Calculated properties

HISS predicts that C substituting for O near the a-Al2O3/a-InGaZn4O7 interface (1.9 Å deep in a-InGaZn4O7, measured from interface 1) (remark: one site in one model; a metastable level in HSE06; the glass itself may hold the carrier; includes a wider rearrangement of the stack; the same calculation in HSE06 missed its lab check) has a transition level above valence band of amorphous InGaZn4O7 (+4/+3) of 2.79 eV, a transition level above valence band of amorphous InGaZn4O7 (+3/+2) of 2.78 eV, a transition level above valence band of amorphous InGaZn4O7 (+2/+1) of 3.27 eV, a transition level above valence band of amorphous InGaZn4O7 (+1/0) of 2.58 eV and a transition level above valence band of amorphous InGaZn4O7 (-1/-2) of 2.89 eV.

HISS gives Cl interstitial near the amorphous HfO2/amorphous InGaZn4O7 interface (3.2 Å into the amorphous InGaZn4O7 from interface 2, bonded to 3 Hf + 1 In + 1 Zn at charge +3, bonded to 2 Zn at charge -1) (remark: one site in one model; a metastable level in HSE06; not converged with the cell's size; the same calculation in HSE06 missed its lab check) a transition level above valence band of amorphous InGaZn4O7 (+1/0) of 1.99 eV.